r2SCAN+rVV10 gives AgGa2AsSe2 in I-4m2 (at 300 K) a median speed (heat carriers along the best direction) of 1.5 km/s and a median lifetime (heat carriers along the best direction) of 5.1 ps.